DFT results

Calculations on amorphous C53H40Si7 at 1.927 g/cm³ with r2SCAN+rVV10 (remark: a learned potential made the glass) yield a harmonic c_V at 100 K of 0.254 J/(g K), a harmonic c_V at 150 K of 0.442 J/(g K), a harmonic c_V at 200 K of 0.626 J/(g K), a harmonic c_V at 250 K of 0.805 J/(g K), a harmonic c_V at 300 K of 0.978 J/(g K) and a harmonic c_V at 400 K of 1.29 J/(g K).

With r2SCAN+rVV10, we obtain for amorphous Si–Al–Zr–B–O–N (22.8 at.% Si, 10.4 at.% Al, 4.4 at.% Zr, 2.4 at.% B, 33 at.% O and 27 at.% N) (remark: a learned potential made the glass) a harmonic c_V at 500 K of 0.881 J/(g K) and a harmonic c_V at 600 K of 0.938 J/(g K).